[LAK] Li6VSbO8 [P2] (remark: doubtful: it includes the strain energy of another functional's geometry): formation enthalpy = -2.3 eV atom⁻¹
[r2SCAN meta-GGA] Sr2HfBiO6 [P21/c]: formation enthalpy = -2.8 eV atom⁻¹
[BEEF-vdW] Nb4Cu8Al3Ga [I4/mmm]: formation enthalpy = -0.1 eV atom⁻¹
[DFT (PBEsol)] Mg2SnSiN4 [I-42m]: formation enthalpy = -0.8 eV atom⁻¹
[PET-OMat-S (machine-learned potential)] Be2ZnCd2SSe4 [Cm]: formation enthalpy = -0.7 eV atom⁻¹
[DFT (PBEsol)] Ti4SiCN [Cmc21]: formation enthalpy = -1.2 eV atom⁻¹
[PET-OMAD-S (machine-learned potential)] PtSiS [Pca21]: formation enthalpy = -0.8 eV atom⁻¹
[HSE06 hybrid DFT] Ti7C3N4 [R-3m]: formation enthalpy = -1.5 eV atom⁻¹
[DFT (PBEsol)] Hf6ZrNbN8 [C2]: formation enthalpy = -1.9 eV atom⁻¹
[DFT (PBEsol)] Ca2PdAl3 [P63/mmc]: formation enthalpy = -0.6 eV atom⁻¹
[DFT-LDA] Sr3In2P4 [Pnnm] (remark: doubtful: it includes the strain energy of another functional's geometry): formation enthalpy = -0.9 eV atom⁻¹
[r2SCAN meta-GGA] CoPtCu4 [P-3m1]: formation enthalpy = 0.0 eV atom⁻¹